Q: What does PBEsol give for BrGeI₂In (No. 8)?
A: The calculated band gap is 1.3 eV.

Task: estimate the HISS result for Ba₃NbO₈Ta (No. 160).
Answer: calculated band gap 6.9 eV

Q: What does PBEsol+SOC give for Eu2PdCuP2 (P-6m2)?
A: The calculated band gap is 0.0 eV.

Task: estimate the PBEsol result for AcRbSeTe (No. 160) (on the lattice of KAcSeTe).
Answer: calculated band gap 1.8 eV

Q: What does LDA give for CsRbNaAlH6 (F-43m) (+0.5% biaxial strain in the (001) plane)?
A: The calculated band gap is 2.0 eV.

Q: What does HSE06 give for Ir₃Rh (No. 221)?
A: The calculated band gap is 0.0 eV.

Q: What does AM05 give for Au₄HfZn₃ (No. 123)?
A: The calculated band gap is 0.0 eV.

Task: estimate the PBEsol result for Ba₃MoSe₆ (No. 12).
Answer: calculated band gap 0.0 eV

Task: estimate the HSE12s result for VTaNbC3 (C2).
Answer: calculated band gap 0.0 eV

Q: What does HSE06 give for Cr₃Nb (No. 71)?
A: The calculated band gap is 0.0 eV.

Task: estimate the sX-LDA result for pyrite platinum pernitride (-0.75% uniaxial strain along [001]).
Answer: calculated band gap 1.8 eV

Q: What does TPSSh give for GeHfO₈Pb₂ (No. 35)?
A: The calculated band gap is 1.2 eV.

Q: What does HSE06 give for MgHgO2 (Pmmn)?
A: The calculated band gap is 0.7 eV.

Q: What does DD-r²SCANH give for ordered Cs₀.₅Rb₀.₅Mg₀.₇₅Cd₀.₂₅P (No. 42)?
A: The calculated band gap is 2.4 eV.

Task: estimate the revM06 result for BeCdS₄Zn₂ (No. 160).
Answer: calculated band gap 4.4 eV

Task: estimate the r2SCAN result for F₂TeTh (No. 59) (-2.4% uniaxial strain along [001], other dimensions held).
Answer: calculated band gap 1.7 eV